{"compound": "GaP", "space_group": "F-43m", "system": "interstitial Li at the Ga core of the 90° Shockley partial, Burgers vector 1/6⟨112⟩, line along ⟨110⟩, glide plane (111), core structure: glide set, with the double-period reconstruction, one defect per 15.4 Å of line", "method": "r2SCAN meta-GGA", "nearest-neighbor distance of Li at the dislocation core, charge state +1 [Å]": 2.54, "Löwdin Q(Li), core site, charge state +1 [e]": 0.78, "separation between the most favourable binding site and the centre of the dislocation core in charge state +1 [Å]": 1.4, "excess Voronoi volume of its most stable site in the clean dislocation core, for charge state +1 [%]": 3.3}